HSE06 on r2SCAN geometries gives an In atom (bonded to 5 O at 2.10 to 2.30 Å) in melt-quenched amorphous InGaZnO4 (quench rate 270 K/ps) (sample 5, generated by quenching, no defect introduced) (remark: such values missed their lab check, which had only other elements; a learned potential made the glass) a ¹¹⁵In quadrupole coupling C_Q (eQV_zz/h) of 212 MHz.